HfO₂(001) (monoclinic, hydroxylated, bridging OH at 7.6 nm⁻²), N atom (in C8H25N4Sn; bonded to 2 C and Sn; accepting an H bond from O) of reacted Sn(NMe2)4 (turned into C8H25N4Sn (with H from the slab, on Hf and O)), coverage 0.95 per nm²
functional: r2SCAN ΔSCF on r2SCAN+rVV10 geometries
remark: not checked against measurements; other products may be lower
core-level N 1s binding-energy shift (relative to N bonded to 2 C and Sn in gaseous Sn(NMe2)4): -0.07 eV
initial-state part of the N 1s shift (relative to N bonded to 2 C and Sn in gaseous Sn(NMe2)4): 0.87 eV
final-state (screening) part of the N 1s shift (relative to N bonded to 2 C and Sn in gaseous Sn(NMe2)4): -0.94 eV